1. orthorhombic Ni4GeAs (space group Pnma, No. 62): r2SCAN V/N 12 Å^3/atom
2. orthorhombic YScF6 (space group Pmn21, No. 31): r2SCAN V/N 11 Å^3/atom